Simulation summary

low-density a-InGaZnO₄ (ρ = 5.24 g/cm³), O atom (bonded to 2 Ga and 1 Zn; 2.91 Å from the defect) at an O vacancy holding two H (charge 0; as two H on metals; the missing O was bonded to 2 Ga and 2 Zn; nearest metals Ga at 1.8 Å, Zn at 2.1 Å, Ga at 2.7 Å, Zn at 2.7 Å and Zn at 3.6 Å) by DFT-r2SCAN (remark: such values missed their lab check; a learned potential made the glass; includes a lasting rearrangement of the glass) => ¹⁷O quadrupole coupling C_Q (eQV_zz/h) 5.53 MHz, η (EFG) 0.71